Simulation summary

CoCrF₅ (space group Cmcm) was studied in r²SCAN, where its maximum local spin moment equals 2.880 μB. Within r²SCAN, Cr₅MnO₁₂ (space group C2) is found to have a maximum local spin moment of 3.950 μB. Within HSE06, CdCl2-type CoCl₂ (uniaxial strain ε = +0.8% along [11-20]) is found to have a maximum local spin moment of 2.689 μB. When unstrained CoCl2 (rhombohedral, R-3m) is measured, the ordered moment is 3.1 μB (for Co, neutron diffraction). Pb₂Mn₂Si₂O₉ (space group C222₁) was studied in PBE+U, where its maximum local spin moment equals 3.870 μB. Within PBE+U, KMnTiO₄ (space group Pmc2₁) is found to have a maximum local spin moment of 3.890 μB. Pb₄FeTaO₈ (space group Cmmm) was studied in r²SCAN, where its maximum local spin moment equals 4.109 μB. Within PBE+U, CoB₂SnO₆ (space group R-3) is found to have a maximum local spin moment of 2.760 μB. Hf₃Co₅B₂ (space group P4/mbm) was studied in PBE, where its maximum local spin moment equals 0.000 μB. Eu₃Pd₁₂Ag₈P₆ (space group Fm-3m) was studied in PBE+U, where its maximum local spin moment equals 6.740 μB. Cu₂FeMo₂O₈ (space group P-1) was studied in PBE+U, where its maximum local spin moment equals 3.730 μB. Ba₃FeO₄F (space group I4/mcm) was studied in PBE+U, where its maximum local spin moment equals 4.140 μB. Within PBE+U, ZrV₃O₈ (space group C2/m) is found to have a maximum local spin moment of 1.053 μB.